RPBE on r2SCAN geometries predicts that P substituting for Cu in amorphous Cu50Zr50 (averaged over the different sites) (remark: the same calculation in r2SCAN missed its lab check; a learned potential made the glass; only 1 site gave a value; sites were chosen for an easy hop of the host's atom) has a ΔQ relative to Cu self-diffusion (ΔEm − Eb, vacancy mechanism, Eb > 0 for attraction) of 0.37 eV.